Computed values

SiOCH model surface of methylated a-SiO$_2$ (2.8 Si-CH$_3$/nm², 1.4 OH/nm²), reaction OH* + toluidine → C7H8N* + H2O (toluidine = p-toluidine), 1.45 nm² supercell by optB88-vdW//r²SCAN+rVV10 (remark: not checked against measurements; one patch of a glass that a learned potential made; the slab may have a lower form) => ΔE$_{rxn}$ (separated reactants → adsorbed products) -0.34 eV, ΔE$_r$ for non-interacting reactants going to non-interacting products 0.01 eV, byproduct desorption energy, E$_{des}$ 0.36 eV
low-density a-InGaZnO$_4$ model with ρ = 4.75 g·cm⁻³, O atom (of a hydroxyl; neighbours Ga at 1.94 Å (which has 4 O), Zn at 2.19 Å (4 O), Zn at 2.21 Å (4 O); H at 0.989 Å; 0.99 Å from the defect) at interstitial H (charge +1; as a hydroxyl; nearest metals Ga at 2.4 Å, Ga at 2.6 Å, Zn at 2.7 Å, Zn at 2.9 Å and In at 3.2 Å) by LAK on r²SCAN geometries (remark: such values missed their lab check; a learned potential made the glass) => ¹⁷O C_Q -4.62 MHz, EFG asymmetry parameter η 0.72